Simulation summary

Q: What does r2SCAN molecular dynamics give for the recoil ejection of Ge from the surface of bare p(2×2)-reconstructed Si₀.₅Ge₀.₅(100) surface with buckled dimers (kick along the outward normal to the Ge atom, which has 1 Ge-Ge and 2 Ge-Si bonds to the surface and lies 0.01 Å below the highest atom, 1.22 nm² cell at 0 K, one trajectory after a recoil of 7.778 eV)?
A: The outward z-displacement of Ge at time 130.33 fs is 3.54 Å and the outward z-displacement of Ge at time 170.08 fs is 4.04 Å.